Calculated properties

formula; space group; system; theory; remark; result; measured
TiZr2Si3O12; P2, no. 3; -; MACE-MPA-0+D3(BJ) (machine-learned potential); -; enthalpy of formation -3.08 eV atom⁻¹; -
WSSe; P-3m1; sheet, 2 layers; LDA (VWN); -; m_h* (harmonic average over directions) 0.726 m_e; -
SnGeCSi5; P1, no. 1; -; r2SCAN meta-GGA; -; D(E) averaged from about 0.4 eV below to about 0.4 eV above E_F 0.123 states/eV per atom; -
ordered PtSe1.5Te0.5; P-3m1, no. 164; neutral Se self-interstitial, 36-atom cell, from the pure elements; r2SCAN+rVV10; doubtful: it includes the strain energy of another functional's geometry; E_f 2.79 eV; -
CuCo2Ta (11-20) surface; P3m1, no. 156; 8.0 Å film; DFT (PBEsol); -; total magnetic moment per atom 0.59 μB/atom; -
ordered Ga0.5Al0.5Sb (11-20) surface; P3m1, no. 156; 4.4 Å film; r2SCAN meta-GGA; -; calculated E_gap 1.66 eV; -
In6PAs5; P3m1; neutral In vacancy (site 1 of 6), 36-atom cell, from the pure elements; MACE-MPA-0 (machine-learned potential); -; E_f 2.91 eV; -
α-trigermanium tetranitride; -; -; DFT (PBE); -; enthalpy of formation 0.01 eV atom⁻¹; Ge3N4 (phase not stated): formation enthalpy = -67 kJ/mol, or -0.099 eV/atom (298 K)